Calculated properties

transition-state theory on optB88-vdW//r²SCAN+rVV10 predicts that HfCl4 adsorbed on a full inhibitor layer of butanoic acid (bound by nPrCOOH + OH* → C4H7O2* + H2O; 5.0 per nm²) on a-HfO2 (6.7 OH/nm²) (1.19 nm² surface unit cell) (remark: not checked against measurements; one patch of a glass that a learned potential made; with estimated vibrations) has a log10 k_des (k_des in s⁻¹) for desorption of the intact molecule at 150 °C of 10.3, a log10 k_des (k_des in s⁻¹) for desorption of the intact molecule at 250 °C of 11.5 and a log10 k_des (k_des in s⁻¹) for desorption of the intact molecule at 350 °C of 12.3.